Simulation summary

Os impurity in molybdenum monocarbide in P-6m2, hexagonal (rich limits set by the pure elements or spontaneous vacancies, ignoring other compounds) was studied in optB86b-vdW on r²SCAN geometries (remark: the same calculation in r2SCAN missed its lab check; this route is in doubt), where its equilibrium activation energy Q for diffusion via C vacancies in the Mo-rich limit, measured from its lowest-energy site equals 9.55 eV and its activation energy for C-vacancy-mediated diffusion at equilibrium under C-rich conditions, referenced to the most stable site equals 10.90 eV.